DFT results

compound & space group & system & method & electronic density of states near the Fermi level (within about 0.2 eV) [states/eV per atom] \\
\hline
Sc2Cu2In & P4/mbm & (100) surface, 14.3 Å film & r2SCAN+SOC & 0.806 \\